{"compound": "HfZrO₄", "space_group": "Pc, No. 7", "system": "defect pair of the O vacancy and a La atom occupying a Zr lattice site, polar orthorhombic phase, Hf and Zr in alternate (001) planes, charge 0, spin 1/2, on the O site with 1 Hf and 2 Zr at a mean 2.11 Å, about C1 symmetry, nucleus: Zr with 6 O at 2.02 to 2.24 Å, 3.58 Å from the atom with the most spin", "method": "r²SCAN on HSE06 geometries", "remark": "the isotropic part lacks core polarization; in a test radical the isotropic part was over 25% off the all-electron value", "axial ⁹¹Zr hyperfine coupling b (A∥ = a + 2b) [MHz]": -11.1}
{"compound": "monoclinic ZrO2", "space_group": "P21/c", "system": "C on O's site next to Y on Zr's site, charge 0, spin 1/2, on the O site with 3 Zr at a mean 2.09 Å, about C1 symmetry, nucleus: Zr with 7 O at 2.04 to 2.28 Å, 3.17 Å from the atom with the most spin", "method": "HSE", "remark": "the isotropic part lacks core polarization", "axial ⁹¹Zr hyperfine coupling b (A∥ = a + 2b) [MHz]": -2.00}